Calculated properties

Compound & Space group & System & Method & Result \\
\hline
ordered Ga$_{0.4}$Al$_{0.6}$N & Imm2, No. 44 & under +4.5% shear between [001] and [100] & CHGNet 0.3.0 (machine-learned potential) & energy difference ΔE with respect to the unstrained lattice 7.140 meV/atom; shear stress 4.562 GPa \\
intermetallic Ti$_5$Mo$_3$ & P4/mmm, No. 123 & - & LAK & DOS within ~0.2 eV of E$_F$ 1.484 states/eV per atom \\